Computed values

* ZrCu2Zn [Fm-3m]: DFT-PBE shear modulus G 44 GPa, E 117 GPa
* Ag2MnTeO6 [P21/c]: DFT-PBE heat of formation -0.71 eV atom⁻¹
* Sr2H3Cl [P-3m1]: G0W0@r²SCAN, before the exciton calculated E_g (G0W0, no excitonic correction) 4.08 eV
* NiIrF6 [R-3]: r²SCAN+U calculated electronic band gap 0.54 eV
* Tl4TeO5 [P1]: DFT-HSE06 calculated electronic band gap 1.95 eV
* Cs2CdCoO4 [P21/m]: r²SCAN+U heat of formation -1.34 eV atom⁻¹
* YNi3Si2 [P6/mmm]: DFT-PBE heat of formation -0.72 eV atom⁻¹
* Hf6Ni8Be15 [Fm-3m]: DFT-r2SCAN ρ_calc 8.54 g/cm^3, energy above the lowest-energy combination of other phases -11 meV atom⁻¹, crystal binding energy relative to isolated atoms 4.99 eV atom⁻¹, N(E_F) 0.54 per eV per atom
* CaLaPb [Pnma]: DFT-r2SCAN average volume per atom 33.8 Å3/atom
* Na3Nb3O6(BO3)2 [Cc], gap: G0W0, wavelength: 589, thickness: 500: an independent-particle absorption spectrum (r²SCAN, shifted to G0W0's gap) calculated energy of the absorption threshold above the fundamental gap 0.09 eV, real part of the complex refractive index at 589 nm 1.97, birefringence Δn at 589 nm 0.015
* NaMgAlO3 [C2/m]: DFT-HSE06 calculated smallest direct gap 6.55 eV, ρ_calc 3.64 g/cm^3, energy above the lowest-energy combination of other phases 90 meV atom⁻¹
* Li3AlP2 [I-42d], no spin: DFT-PBE heat of formation -0.75 eV atom⁻¹
* NaAuSc2O4 [P-3m1]: DFT-HSE06 calculated smallest direct gap 3.17 eV
* cubic TlMnCl3, transition: Néel: r²SCAN+U fit to orders, Monte Carlo Néel temperature from energy mapping 105 K; vs lab value: TlMnCl3 (phase not stated): Néel temperature = 120 K (magnetometry)
* Li3MnNH2 [P4/nmm]: r²SCAN+rVV10 heat of formation -0.45 eV atom⁻¹
* BiSnBr2 [P-3m1]: DFT-HSE06 calculated smallest direct gap 0.37 eV